{"formula": "a Si dangling bond (backed by three Si) with P in place of the Si near the interface of HfO2 on Si(001)", "case": "0.6 Å into the Si from interface 1, the upper (001) face of Si against HfO2", "xc": "HSE06", "remark": "one site in one model; not checked against measurements", "passivation reaction energy (negative if exothermic) exchanging atoms with black P and Si (Fermi level at mid-gap of Si) [eV]": -1.38}